Simulation summary

| Formula | Space group | Case | Functional | Remark | Result |
|---|---|---|---|---|---|
| reaction NiCp(NO)* → Ni(NO)* + (Cp)* on Al/Ni-terminated NiAl(110) precovered with 6.4 CH3 per nm² | - | 0.94 nm² cell | RPBE//rev-vdW-DF2 | a lower path may have been missed; only an estimate, as no saddle converged | energy of the transition state relative to the gas-phase reactant 2.31 eV |
| rutile GeO2 | P42/mnm | Mn on Ge's site, with the pure elements as reservoirs | rev-vdW-DF2 with HSE06 band edges | not checked against measurements | formation energy with Fermi level in mid gap -0.46 eV; most stable charge with Fermi level in mid gap 0.00 e |
| O at an interstitial site in amorphous In-Zn oxide (In:Zn = 2:1 at. ratio) | - | at a site where it rests at charge 0 as a peroxide ion, with O bonded to In at 2.11 Å, In at 2.23 Å, and O bonded to Zn at 1.97 Å, In at 2.20 Å | DD-PBE0 | a learned potential made the glass; not checked against measurements, and a related check on crystals missed; a single hole may be bound too weakly; one site in one model; includes a lasting rearrangement of the glass | transition level below conduction band (0/-1) 0.75 eV; transition level below conduction band (-1/-2) 1.30 eV; transition level above valence band (0/-1) 1.86 eV; transition level above valence band (-1/-2) 1.31 eV |
| rhombohedral BaO₃Ti | - | tantalum interstitial | r²SCAN with HSE06 band edges | a lower state may be missing; spin-orbit coupling matters here, and is left out; less sure for a partly filled d or f shell; an unsure finite-size correction; the host's gap is unsure; the guest may have taken a host atom's site | transition level above valence band (+5/+4) 1.65 eV; transition level below conduction band (+5/+4) 2.31 eV |
| cubic BN (F-43m) containing 1.3×10²¹ cm⁻³ substitutional Zn on B sites (1.56% site fraction) | - | periodic array of neutral dopants, at the undoped r2SCAN lattice, no spin-orbit coupling | DFT (r2SCAN) | not checked against measurements; its carriers are neither clearly free nor bound | magnetic moment per dopant 0.98 μB; magnetic moment on Zn 0.12 μB; magnetic moment on Zn's neighbors 0.37 μB |
| cleavage of the V–O bond by HCl in water for the VO(OH)₂-OVO(OH)₂ cluster model of V₂O₅ | - | 3 further explicit waters, etchant at 1 mol/L, its parts already together, a path on which the metal first binds the new group | PBE0-D3(BJ)/SMD//B3LYP-D4 | this method missed its lab check; the change with temperature is unreliable; the metal has fewer neighbors than in many solids, so may react far more easily than its film; the metal may hold too few waters; ωB97M-V's barriers on metals are below measured ones; forms with a further bridge, which can be much lower, were left out | log10 of the Eyring rate per bond in s⁻¹ (80 °C, 1 mol/L of preassociated etchant) 4.1 |
| substitutional Pd on the Cu sublattice at the (211) twin boundary in θ-CuAl₂ | - | one solute atom per 0.74 nm² | DFT (PBEsol) | not checked against measurements | segregation energy from a substitutional site in bulk CuAl2 (negative if bound) (most stable site) -0.13 eV |
| tetragonal O₃PbTi | P4mm | lithium substituting for titanium, with the pure elements as reservoirs | hybrid DFT (HSE06) | a hybrid suits this metal reservoir poorly; not checked against measurements | formation energy with Fermi level in mid gap 5.12 eV; most stable charge with Fermi level in mid gap -3 e; formation energy with Fermi level at valence band top (charge -3) 9.79 eV |